carbon in Fd-3m, No. 227, vanadium at a substitutional site, charge -1, spin 1, about Td symmetry, nucleus: C with 3 C at 1.49 Å and 1 V at 1.82 Å, 1.82 Å from the atom with the most spin, mean of 4 alike
functional: hybrid DFT (HSE06)
isotropic ¹³C hyperfine coupling constant: -14.0 MHz
anisotropic ¹³C HFC A_aniso (A∥ = A_iso + 2A_aniso): 0.54 MHz
net spin within the atom's Voronoi cell: 0.010 electrons
s-orbital spin population in the atom's PAW sphere: -0.005 electrons
l = 1 component of the spin population in the atom's PAW sphere: -0.030 electrons

bare tetragonal SrTiO3(001), SrO-ended, ordered monolayer of the thiol C10H5F17S (R-SH → RS* + H*, R = 1H,1H,2H,2H-perfluorodecyl, H* on a surface anion), areal density 3.3 nm⁻², 1-molecule supercell
functional: r2SCAN+rVV10 on rev-vdW-DF2 geometries
remark: this kind of calculation missed its lab check; such changes were mostly too negative
vacuum level shift ΔE_vac on coating, excluding band bending: 4.40 eV